DFT results

According to mBEEF, Co$_{23}$B$_6$ (Fm-3m) has an average DOS within approximately ±0.4 eV of the Fermi level of 0.834 states/eV per atom, a spin polarisation of the electronic states near the Fermi level of -57.51 % and a largest local spin magnetic moment μ$_{spin}$ of 2.156 μ_B.

According to HSE06 hybrid DFT, the (010) surface of CaO2 (C2/c) (8.9 Å film) has an average nearest-neighbour interatomic distance of 1.746 Å, a height difference between the highest and lowest nuclei in the film of 7.553 Å and a minimum nearest-neighbour distance of 1.451 Å.

According to DFT (PBEsol), ZnRhSr$_2$ (R3m) (remark: without LO-TO splitting) has a highest phonon wavenumber at q = 0 (without LO–TO splitting) of 218 cm⁻¹.

According to DFT-LDA, a (001) slab of Zn$_2$AuCa (Cmcm) (10.2 Å slab) (remark: doubtful) has an average DOS within approximately ±0.2 eV of the Fermi level of 0.496 states/eV per atom.

At the GAM level, the (001) surface of HfNbAg (P4/nmm) (9.6 Å film) shows an average DOS within approximately ±0.2 eV of the Fermi level of 1.653 states/eV per atom.

According to r2SCAN+rVV10+SOC, a (110) slab of MoHfN (P4/nmm) (9.0 Å slab) has a surface formation energy of 2.47 J m⁻².

According to SOGGA, Ga$_6$InAlAs$_2$Sb$_6$ (Cm) (remark: doubtful: it includes the strain energy of another functional's geometry) has a formation enthalpy of -0.07 eV/atom.

According to r2SCAN meta-GGA, the (100) surface of V3Mo8 (C2/m) (4.7 Å film) has a vacuum work function of 4.22 eV.